r²SCAN gives AgCuHgSnTe4 (I-4, no. 82) (+3% [100] uniaxial strain, lateral dimensions fixed) a strain energy of 4.906 meV/atom and a uniaxial normal stress (compression negative) of 1.683 GPa.
Stillinger-Weber (force field) predicts that 15R-zinc sulfide (+1.5% uniaxial deformation along [0001]) has a strain energy of 0.879 meV/atom and a uniaxial normal stress (compression negative) of 0.941 GPa.
PET-MAD-S 1.6+D3(BJ) (machine-learned potential) predicts that ordered InAl0.5Ga0.5Se3 (R3m, no. 160) (-0.75% uniaxial deformation along [11-20]) has a strain energy of 0.371 meV/atom and a uniaxial normal stress (compression negative) of -0.625 GPa.
PET-MAD-S 1.6 (machine-learned potential) predicts that Cu8Ge (I4/mmm) (+0.5% biaxial strain in the (001) plane) has a strain energy of 0.210 meV/atom and a mean in-plane normal stress in the tension-positive convention of 0.558 GPa.
PET-OMAD-S (machine-learned potential) predicts that V5S4 (I4/m, no. 87) (-0.5% uniaxial deformation along [001]) has a strain energy of 0.274 meV/atom and a uniaxial normal stress (compression negative) of -1.284 GPa.
PET-OMat-S+D3(BJ) (machine-learned potential) gives C5FeO5 (C2/c, no. 15) ((001) biaxial strain, ε = -2%) a strain energy of 0.671 meV/atom and a mean in-plane normal stress in the tension-positive convention of -0.287 GPa.
SG4 gives Sb4Te3 (R-3m) (+1.8% shear strain between [11-20] and [0001]) a strain energy of 1.538 meV/atom and a shear stress σ_s of 0.904 GPa.
MACE-MPA-0 (machine-learned potential) predicts that cubic SrNbO3 ((001) biaxial strain, ε = +1%) has a strain energy of 3.043 meV/atom and a mean in-plane normal stress in the tension-positive convention of 3.508 GPa.